First-principles data

At the HSE06 + spin-orbit coupling level, the junction between GaAsSb (50% Sb) and GaAsSb (68.75% Sb) grown on InP(001) shows an electron barrier from GaAs0.5Sb0.5 into GaAs0.3125Sb0.6875 of 0.112 eV, a hole barrier from GaAs0.5Sb0.5 into GaAs0.3125Sb0.6875 of -0.202 eV, a calculated band gap Eg of GaAs0.5Sb0.5 of 0.741 eV and a calculated band gap Eg of GaAs0.3125Sb0.6875 of 0.652 eV. At the r2SCAN+rVV10 level, 1L-phosphorene/Pd(110) shows a Wad (unrelaxed) of 2.747 J/m², an equilibrium interlayer distance deq of 1.802 Å, a WF of the contact of 4.837 eV and a vacuum level change (sheet-covered minus bare surface) of -0.169 eV. At the r2SCAN+rVV10 level, the Hf3Te2(001)/K2Se3(010) interface (remark: this method failed a lab check: work of separation) shows a work of separation W_sep of 0.30 J/m². At the r2SCAN+rVV10 level, the BP(110)–Sb(0001) interface (remark: this method failed its lab check) shows a work of separation W_sep of 0.52 J/m², an interfacial work of adhesion (bounded above by 2γ of the metal) of 0.52 J/m² and a Young contact angle θY of 43 deg. At the r2SCAN with HSE06 band edges level, Pt3In deposited on Ge(100) (remark: this method failed its lab check) shows an n-type barrier height of 0.64 eV and a p-type barrier height of 0.02 eV. At the r2SCAN+rVV10 with HSE06 band edges level, Pnma MoO3(100) on P21/m Zn3Mo2O9(001) shows a hole barrier from MoO3 into Zn3Mo2O9 of -2.01 eV and an electron barrier from Zn3Mo2O9 into MoO3 of -3.21 eV. According to r2SCAN with HSE06 band edges, NbPtSi deposited on AlGaN2(0001) (remark: this method failed its lab check) has an n-type barrier height of 1.50 eV and a p-type barrier height of 2.69 eV. At the DFT-r2SCAN level, amorphous B0.5Be0.5O0.91N0.23 on 4H-SiC (remark: a learned potential made the glass) shows a dielectric layer mass density of 2.071 g/cm^3 and an optical dielectric constant of the insulator of 2.572. At the DFT-HSE06 level, AgAlSe2(110)/AgInS2(110), lattice match 3 (remark: this method missed its lab check) shows a hole barrier from AgAlSe2 into AgInS2 of 0.16 eV and an electron barrier from AgInS2 into AgAlSe2 of 1.01 eV. At the r2SCAN+rVV10 with HSE06 band edges level, HfGeO4(001)/Ba2ZrS4(001) shows a hole barrier from HfGeO4 into Ba2ZrS4 of -2.43 eV and an electron barrier from Ba2ZrS4 into HfGeO4 of 2.45 eV. At the HSE06 + spin-orbit coupling level, GaN/AlN on Al0.9375Ga0.0625N(0001) (remark: this method failed a lab check: barrier for holes) shows a hole barrier from GaN into AlN of 0.867 eV. Experiment gives the interface of AlN with GaN (wurtzite) a valence band offset of 0.6 eV (GaN's edge is the higher, film, GaN grown on AlN, c-plane sapphire substrate, XPS). At the DFT-r2SCAN level, ZrPt3 deposited on AlGaN2(0001) shows an interfacial energy γ of 1.35 J/m². At the r2SCAN+rVV10 with HSE06 band edges level, the polar orthorhombic hafnia-type HfO2(100)–Ni(111) interface shows an n-type barrier height of 2.15 eV. In experiments on Ni on HfO2, the Schottky barrier for electrons is 3.4 eV (ALD film on (100) Si, internal photoemission). At the r2SCAN with HSE06 band edges level, Zr3Si2 on Si(001), with segregated La (remark: this method failed its lab check) shows an n-type barrier height of 0.09 eV and a p-type barrier height of 1.03 eV. At the r2SCAN+rVV10 with HSE06 band edges level, FeP2(101)/ZnGa2O4(100) shows a hole barrier from FeP2 into ZnGa2O4 of 2.64 eV and an electron barrier from ZnGa2O4 into FeP2 of -0.17 eV. According to r2SCAN with HSE06 band edges, NbSn2 deposited on 6H-SiC(0001) (remark: this method failed its lab check) has an n-type barrier height of 0.38 eV and a p-type barrier height of 2.53 eV.